rev-vdW-DF2//r2SCAN+rVV10 run on O-covered buckled-dimer Si0.5Ge0.5(100)-p(2×2) (6.5 O per nm², starting from the bare surface), removal of one surface atom as Ge(g), lateral cell area of 1.23 nm² (remark: not checked against measurements; a rebuilt layer, which a real surface needn't reach; an upper bound; one random arrangement of the alloy) finished: removal energy (at the easiest site found, with any ligands taken from the surface) = 5.26 eV
HSE06//r2SCAN+rVV10 run on bare SrO-terminated tetragonal SrTiO3(001) after adsorption of 2.5 HBr per nm², removal of one surface atom as H2O(g), lateral cell area of 1.21 nm² (remark: not checked against measurements; an upper bound) finished: removal energy (at the easiest site found, with any ligands taken from the surface) = 1.11 eV
r2SCAN+rVV10 run on m-ZrO2(001) with 7.5 bridging OH nm⁻², after Br substitution of 5.6 OH nm⁻², removal of one surface atom as ZrBr4(g), lateral cell area of 1.07 nm² (remark: not checked against measurements; an upper bound) finished: removal energy (at the easiest site found, with any ligands taken from the surface) = 3.86 eV
HSE06//r2SCAN+rVV10 run on 4H-SiC(0001) surface with every top-layer Si capped by one H, after 1.0 H per nm² are exchanged for Cl, removal of one surface atom as SiCl(g), lateral cell area of 0.98 nm² (remark: not checked against measurements; an upper bound; on the hexagonally stacked one of this polytype's two terraces) finished: removal energy (at the easiest site found, with any ligands taken from the surface) = 9.38 eV
r2SCAN+rVV10 run on Ge(100)-(2×1) with one OH and one H on each dimer, all OH on the same side of the dimer row, removal of one surface atom as GeH(g), lateral cell area of 1.28 nm² (remark: not checked against measurements; an upper bound) finished: removal energy (at the easiest site found, with any ligands taken from the surface) = 5.63 eV
r2SCAN+rVV10 run on initially clean (100) surface of ZrN after 9.5 N per nm² have each been replaced by 3 F, removal of one surface atom as ZrF4(g), lateral cell area of 0.84 nm² (remark: not checked against measurements; a rebuilt layer, which a real surface needn't reach; an upper bound; its electronic state is in doubt) finished: removal energy (at the easiest site found, with any ligands taken from the surface) = 2.80 eV